Computed values

ZB gallium arsenide, Cu$_{\mathrm{Ga}}$-O$_{\mathrm{As}}$ pair, charge -1, C3v symmetry, local vibrational mode: the only one, 2-fold degenerate / HSE06 at r²SCAN's lattice / harmonic wavenumber (64-site cell, one k-point): 403 cm-1